Simulation summary

We ran PBEsol ΔSCF on r2SCAN+rVV10 geometries on a surface Ge atom (bonded to 2 Ge, and to 2 O of the adsorbate; 1.6 Å below the adsorbate-free surface's top heavy atom) beside reacted RuO4 (turned into HO4Ru (with H from the slab, on Ge)) on Ge(100)-(2×1), with one OH and one H on each dimer, and every OH on the same side of the row (coverage 0.78 per nm²) (remark: its lab check passed, but had no case like this; a 3p hole stands in for the 3d one; other products may be lower) and found that its binding energy Eb of the germanium 3d5/2 level with respect to the vacuum level of the surface without adsorbates (calibrated to one measured line) is 34.68 eV and its Ge 3d5/2 core-level shift with respect to the substrate line is 0.81 eV.